* CoNi4 [I4/m], (001) surface, 3.5 Å film: LDA E_vac − EF 5.01 eV
* trigonal SnTe2 (tin ditelluride) [P-3m1], (0001) face, thickness t = 22.8 Å: PBEsol E_vac − EF 4.98 eV
* RuPt3, slab model of the (110) surface, ~10 Å thick ({100} of the parent cubic lattice), outermost Pt replaced by Au: PBEsol E_vac − EF 5.31 eV
* tetragonal AgSO4 (silver(II) sulphate) [I-4], (100) face, thickness t = 8.8 Å: LDA E_vac − EF 7.47 eV
* orthorhombic Ir5Pt (010) surface [Cmmm], thickness t = 11.6 Å: rev-vdW-DF2 E_vac − EF 5.89 eV
* monoclinic Ti3C2O (010) surface [C2/m], thickness t = 4.5 Å: r2SCAN E_vac − EF 3.32 eV
* rhombohedral Mo2Ru5 (10-11) surface [R-3m], thickness t = 9.3 Å: r2SCAN E_vac − EF 4.46 eV
* tetragonal MoCuAl4 (101) surface [P4/mmm], thickness t = 6.7 Å: vdW-DF3-opt1 (remark: doubtful: the cells may differ in a second way, such as a distortion that only some of them made, so their differences needn't come from the stated change) E_vac − EF 4.43 eV
* cubic MgIrAgIn (110) surface [F-43m], thickness t = 6.8 Å: PBEsol E_vac − EF 4.41 eV
* tetragonal Ti2WNi (110) surface [P4/mmm], thickness t = 6.6 Å: r2SCAN E_vac − EF 4.48 eV
* monoclinic Sr2N2Cl (010) surface [C2/c], thickness t = 6.1 Å: HSE06 E_vac − EF 1.46 eV
* tetragonal MoPd8 (110) surface [I4/mmm], thickness t = 17.4 Å: MGGAC E_vac − EF 4.83 eV
* orthorhombic Ti3Ir2NiInAl2 (010) surface [Amm2], thickness t = 12.5 Å: TASK E_vac − EF 3.96 eV
* tetragonal TaRhNiZn (100) surface [I-4m2], thickness t = 5.8 Å: HISS E_vac − EF 4.47 eV
* tetragonal Ba5Mg4Ga (101) surface [P4/mmm], thickness t = 8.1 Å: SG4 E_vac − EF 2.61 eV
* trigonal MgYAu2Zn2 (11-20) surface [P-3m1], thickness t = 6.7 Å: PBEsol E_vac − EF 4.21 eV
* orthorhombic La4As2TeS (110) surface [Imma], thickness t = 6.1 Å: PBEsol E_vac − EF 3.01 eV
* RhPtPd4, (001) film, about 13 Å thick (on the ordered crystal's own axes), with Ag for the outermost Pd: HSE12s (remark: doubtful) E_vac − EF 4.42 eV
* Hf4ZrS8Te2, neutral S vacancy (site 2 of 4) in a sheet, 30-atom cell: PBEsol E_vac − EF 4.85 eV
* Ag2TcBr6, sheet: PBEsol E_vac − EF 5.65 eV
* monoclinic Zr2Mo3Ge4 (010) surface [P21/c], thickness t = 10.2 Å: PBEsol E_vac − EF 3.82 eV
* tetragonal ScPt5Zn4 (110) surface [P4/mmm], thickness t = 8.2 Å: vdW-DF-C09 E_vac − EF 4.30 eV
* hexagonal Sc3Rh2In3 (10-10) surface [P-62m], thickness t = 19.2 Å: LDA E_vac − EF 3.74 eV
* IrCoCuAl [F-43m], (110) surface, 4.1 Å film: PBEsol E_vac − EF 4.77 eV